First-principles data

formula  space group  system  method  result
intermetallic Ta10NbV  No. 12  -  PBEsol  atomic volume 17 A^3/atom
MoP2  C2/m  -1.5% biaxial strain in the (001) plane  HISS  DOS near EF (about ±0.2 eV) 0.103 states/eV per atom; E_strained − E_unstrained 8.799 meV/atom; mean in-plane normal stress in the tension-positive convention -6.865 GPa